{"formula": "Zn2H4C(CO3)(OH)2", "sg": "Cmm2, no. 35", "xc": "r2SCAN", "magnetic moment [μB/atom]": 0.00}
{"formula": "Nb4RuSb4", "sg": "I4/m, no. 87", "xc": "PBEsol", "magnetic moment [μB/atom]": 0.00}
{"formula": "Sr3P4", "sg": "Fdd2, no. 43", "xc": "r2SCAN+rVV10", "magnetic moment [μB/atom]": 0.00}
{"formula": "Cs2CaPbH6", "sg": "P4/mmm, no. 123", "xc": "r2SCAN", "magnetic moment [μB/atom]": 0.00}
{"formula": "chalcopyrite copper iron sulfide", "xc": "HSE06", "magnetic moment [μB/atom]": 0.00}
{"formula": "sodium calcium orthosilicate", "sg": "I-4, no. 82", "xc": "r2SCAN", "magnetic moment [μB/atom]": 0.00}
{"formula": "SrPbS2", "sg": "R-3m, no. 166", "xc": "vdW-DF-cx", "magnetic moment [μB/atom]": 0.00}
{"formula": "NaLi3Zn2Cl8", "sg": "R-3m", "xc": "r2SCAN+rVV10", "magnetic moment [μB/atom]": 0.00}
{"formula": "LiGeAs", "sg": "R3m, no. 160", "xc": "HSE06+D3", "magnetic moment [μB/atom]": 0.00}
{"formula": "Sr2GeC3H2", "sg": "P-3m1, no. 164", "xc": "r2SCAN", "magnetic moment [μB/atom]": 0.00}
{"formula": "SrNdCrO4", "sg": "I4mm, no. 107", "xc": "r2SCAN+U", "remark": "4f moments left out", "magnetic moment [μB/atom]": 0.00}
{"formula": "CsGeSe3", "sg": "C2/c", "xc": "r2SCAN+rVV10", "magnetic moment [μB/atom]": 0.00}
{"formula": "Ba4(O2)Br6", "sg": "P63mc", "xc": "r2SCAN+rVV10", "magnetic moment [μB/atom]": 0.00}
{"formula": "AlVO4", "sg": "Pc", "xc": "r2SCAN+rVV10", "magnetic moment [μB/atom]": 0.00}
{"formula": "body-centered cubic thallium metal", "xc": "r2SCAN+rVV10", "magnetic moment [μB/atom]": 0.00}
{"formula": "Ba3B2C4N4", "sg": "C2/m, no. 12", "xc": "r2SCAN+rVV10", "magnetic moment [μB/atom]": 0.00}
{"formula": "KNbSe2", "sg": "P63/mmc", "xc": "r2SCAN", "magnetic moment [μB/atom]": 0.00}
{"formula": "K2Ba2Pt", "sg": "P-3m1, no. 164", "xc": "r2SCAN", "magnetic moment [μB/atom]": 0.00}
{"formula": "Tl3In2F7", "sg": "P1", "xc": "optB86b-vdW", "magnetic moment [μB/atom]": 0.00}
{"formula": "MoCoP", "sg": "Pnma", "xc": "r2SCAN", "magnetic moment [μB/atom]": 0.05}
{"formula": "caesium tantalate", "sg": "Pm-3m, no. 221", "xc": "r2SCAN", "magnetic moment [μB/atom]": 0.00}
{"formula": "Rb2Te5", "sg": "Cmcm, no. 63", "xc": "r2SCAN+rVV10", "magnetic moment [μB/atom]": 0.00}
{"formula": "CsCo2TaSe6", "sg": "Cm, no. 8", "xc": "r2SCAN", "magnetic moment [μB/atom]": 0.00}
{"formula": "Ba2TiNbS6", "sg": "P-3m1", "xc": "r2SCAN+rVV10", "magnetic moment [μB/atom]": 0.00}